Computed values

WC gives Hf2ZrTaSi8 (C222) (remark: doubtful: it includes the strain energy of another functional's geometry) a formation energy referenced to the F222 phases of HfZrSi<sub>4</sub> and HfTaSi<sub>4</sub> of -2.682 meV per atom.